a-SiO<sub>2</sub> (4.1 OH/nm²), reaction [C11H19O2]* + MoCl5 → Cl* + [C11H19O2]MoCl4 at a full inhibitor layer of 2,2,6,6-tetramethyl-3,5-heptanedione (enol) (bound by Hthd + OH* → C11H19O2* + H2O; 1.4 per nm²), 1.45 nm² surface unit cell, gas-phase pressure of 10 Pa; transition-state theory on rev-vdW-DF2//r2SCAN+rVV10 (remark: not checked against measurements; from a constrained structure, not a true saddle; one patch of a glass that a learned potential made; the reference layer relaxed to a lower form; the slab has a lower form; with estimated vibrations); log10 of the rate constant of the reaction from the adsorbed state in s⁻¹ (400 °C) -17.2